Simulation summary

GGA-PBEsol gives Ta4ZnGeC2 [No. 187] (on the lattice of V4ZnGeC2) a basal-plane ρ_e-ph at 300 K of 23.00 μΩ-cm, a phonon-limited electrical resistivity ρ_c at 300 K of 43.58 μΩ-cm, an electron-phonon coupling parameter of 0.530 and a conduction-electron mean free path at 300 K of 4.803 nm.
GGA-PBEsol gives Ge5C [No. 119] (remark: doubtful) a basal-plane ρ_e-ph at 300 K of 51.10 μΩ-cm, a phonon-limited electrical resistivity ρ_c at 300 K of 60.75 μΩ-cm, an electron-phonon coupling parameter of 0.178 and a conduction-electron mean free path at 300 K of 14.77 nm.
r²SCAN gives HfZr3Sn2N2 [No. 156] a basal-plane ρ_e-ph at 300 K of 15.65 μΩ-cm, a phonon-limited electrical resistivity ρ_c at 300 K of 52.67 μΩ-cm, an electron-phonon coupling parameter of 0.542 and a conduction-electron mean free path at 300 K of 6.317 nm.
r²SCAN gives RhPdNi2Ge2 [No. 99] a basal-plane ρ_e-ph at 300 K of 20.90 μΩ-cm, a phonon-limited electrical resistivity ρ_c at 300 K of 20.55 μΩ-cm, an electron-phonon coupling parameter of 0.222 and a conduction-electron mean free path at 300 K of 8.314 nm.